DFT results

## In5Ga3As3Sb5 [Cm], neutral In vacancy (site 4 of 5), 32-atom cell, from the pure elements
DFT (PBEsol) results
remark: doubtful
defect formation energy: 1.83 eV